DFT results

Compound & Space group & Theory & Remark & Mixing energy relative to Mo2RhAl and Mo2RhNi in the P4/mmm structure [meV per atom] \\
\hline
AlMo8Ni3Rh4 & I4/mmm & HSE06 & doubtful: it includes the strain energy of another functional's geometry & 9.549 \\
Mo4Rh2AlNi & P4/mmm & r2SCAN+rVV10 & doubtful: it includes the strain energy of another functional's geometry & -7.231 \\